Computed values

Formula & Case & Functional & Remark & Result \\
\hline
α-cristobalite SiO2(101) with 4.9 Si-H per nm² & (dimethylamino)trimethylsilane adsorbed, 1.63 nm² cell & ωB97M-V//r²SCAN+rVV10 & not checked against measurements & molecular adsorption energy (negative if bound) -0.49 eV \\
an extra Li atom in amorphous MgAl2O4 & charge +1, mean over cells' lowest sites & r2SCAN & a learned potential made the glass & Li Bader charge 0.90 e; total spin magnetic moment 0 μB \\